- In2B3N5 (Imm2): PET-OMAD-S (machine-learned potential) Hill shear modulus 119.7 GPa, isotropic Young's modulus in the Voigt–Reuss–Hill (VRH) scheme 307.6 GPa, maximum phonon frequency at Γ (simulation cell) 967.0 cm-1, Poisson's ratio ν_H in the Hill approximation 0.284, polycrystalline longitudinal sound velocity 8.007 km/s, transverse sound velocity v_t of the polycrystalline aggregate 4.394 km/s
- Cd12Se9TeS2 (Cm): Stillinger-Weber (force field) Hill shear modulus 31.45 GPa, isotropic Young's modulus in the Voigt–Reuss–Hill (VRH) scheme 78.95 GPa, maximum phonon frequency at Γ (simulation cell) 348.3 cm-1, energy relative to the composition-weighted average of Cd4Se3Te and Cd4Se3S in their Cm forms -1.294 meV/atom, Poisson's ratio ν_H in the Hill approximation 0.255, polycrystalline longitudinal sound velocity 4.121 km/s
- ordered Sn0.25Ge0.25Si0.5O2 (Pmmm): SevenNet-0 (machine-learned potential) Hill shear modulus 125.0 GPa, isotropic Young's modulus in the Voigt–Reuss–Hill (VRH) scheme 318.6 GPa, maximum phonon frequency at Γ (simulation cell) 904.1 cm-1, Poisson's ratio ν_H in the Hill approximation 0.275, polycrystalline longitudinal sound velocity 8.640 km/s, transverse sound velocity v_t of the polycrystalline aggregate 4.816 km/s
- Co5Pt4Pd (P4/mmm): MACE-MPA-0 (machine-learned potential) Hill shear modulus 106.5 GPa, isotropic Young's modulus in the Voigt–Reuss–Hill (VRH) scheme 275.7 GPa, single-crystal elastic constant C11 410.5 GPa, single-crystal elastic constant C12 100.7 GPa, single-crystal elastic constant C13 173.9 GPa, single-crystal elastic constant C33 291.7 GPa
- ordered Ba0.75Sr0.25 (Fm-3m): PET-OMAD-S (machine-learned potential) Hill shear modulus 5.30 GPa, isotropic Young's modulus in the Voigt–Reuss–Hill (VRH) scheme 13.29 GPa, mixing enthalpy (reference states: Ba and Sr, both in space group Im-3m) 1.030 meV/atom, Poisson's ratio ν_H in the Hill approximation 0.254, polycrystalline longitudinal sound velocity 2.088 km/s, transverse sound velocity v_t of the polycrystalline aggregate 1.199 km/s
- tin disulfide (Fd-3m): PET-MAD-S 1.6 (machine-learned potential) Hill shear modulus 28.52 GPa, isotropic Young's modulus in the Voigt–Reuss–Hill (VRH) scheme 71.22 GPa, single-crystal elastic constant C11 72.45 GPa, single-crystal elastic constant C12 34.60 GPa, single-crystal elastic constant C44 37.55 GPa, Poisson's ratio ν_H in the Hill approximation 0.249
- Pb2Si3C5 (C2): PET-OMat-S (machine-learned potential) Hill shear modulus 117.2 GPa, isotropic Young's modulus in the Voigt–Reuss–Hill (VRH) scheme 280.6 GPa
- La3Pt3InGa2 (Amm2): PET-MAD-S 1.6 (machine-learned potential) Hill shear modulus 29.97 GPa, isotropic Young's modulus in the Voigt–Reuss–Hill (VRH) scheme 79.91 GPa, maximum phonon frequency at Γ (simulation cell) 158.0 cm-1, energy relative to the composition-weighted average of LaPtIn and LaPtGa in their P-62m forms -1.706 meV/atom, Poisson's ratio ν_H in the Hill approximation 0.333, polycrystalline longitudinal sound velocity 3.417 km/s
- BiSb3Se2Te4 (Cm): PET-OMat-S+D3(BJ) (machine-learned potential) Hill shear modulus 16.22 GPa, isotropic Young's modulus in the Voigt–Reuss–Hill (VRH) scheme 40.51 GPa
- tantalum nitride (I41md): DFT-PBE Hill shear modulus 252.6 GPa, isotropic Young's modulus in the Voigt–Reuss–Hill (VRH) scheme 606.0 GPa, single-crystal elastic constant C11 731.1 GPa, single-crystal elastic constant C12 156.1 GPa, single-crystal elastic constant C13 148.1 GPa, single-crystal elastic constant C33 661.3 GPa [lab value: TaN (ε, P-62m): Young's modulus = 575.65 GPa (293 K)]
- WGeSi (Ibam): MACE-MPA-0 (machine-learned potential) Hill shear modulus 163.6 GPa, isotropic Young's modulus in the Voigt–Reuss–Hill (VRH) scheme 398.1 GPa, Poisson's ratio ν_H in the Hill approximation 0.217, polycrystalline longitudinal sound velocity 6.428 km/s, transverse sound velocity v_t of the polycrystalline aggregate 3.866 km/s, Debye characteristic temperature from elastic data 523.4 K
- ordered Cd0.75Zn0.25Se0.25S0.75 (Pmm2): Stillinger-Weber (force field) Hill shear modulus 39.28 GPa, isotropic Young's modulus in the Voigt–Reuss–Hill (VRH) scheme 98.09 GPa, energy relative to the composition-weighted average of Cd3ZnSe4 and Cd3ZnS4 in their Pmm2 forms 5.256 meV/atom
- PtPdSi2 (P21/m): PET-OMAD-S (machine-learned potential) Hill shear modulus 63.15 GPa, isotropic Young's modulus in the Voigt–Reuss–Hill (VRH) scheme 168.7 GPa
- MgLu2 (R32): PET-MAD-S 1.6 (machine-learned potential) Hill shear modulus 12.04 GPa, isotropic Young's modulus in the Voigt–Reuss–Hill (VRH) scheme 33.10 GPa, single-crystal elastic constant C11 59.79 GPa, single-crystal elastic constant C12 49.50 GPa, single-crystal elastic constant C13 21.11 GPa, single-crystal elastic constant C33 91.65 GPa
- RbKBa6 (P-6m2): PET-MAD-S 1.6 (machine-learned potential) Hill shear modulus 4.18 GPa, isotropic Young's modulus in the Voigt–Reuss–Hill (VRH) scheme 9.85 GPa, maximum phonon frequency at Γ (simulation cell) 80.54 cm-1, energy relative to the composition-weighted average of KBa3 and RbBa3 in their P63/mmc forms 0.765 meV/atom, Poisson's ratio ν_H in the Hill approximation 0.178, polycrystalline longitudinal sound velocity 1.938 km/s
- Ca4SnPbO8 (P2/m): DFT-PBE Hill shear modulus 56.63 GPa, isotropic Young's modulus in the Voigt–Reuss–Hill (VRH) scheme 145.0 GPa, maximum phonon frequency at Γ (simulation cell) 564.5 cm-1, energy relative to the composition-weighted average of Ca2PbO4 and Ca2SnO4 in their Pbam forms 3.427 meV/atom, Poisson's ratio ν_H in the Hill approximation 0.280, polycrystalline longitudinal sound velocity 5.934 km/s